According to rVV10, trigonal B2 C2 Hg1 In1 in P-3m1 has a formation energy per atom of 0.4 eV per atom. At the PET-OMAD-S (machine-learned potential) level, trigonal Al2 Ga3 In1 N6 in P3m1 shows a formation energy per atom of -0.8 eV per atom.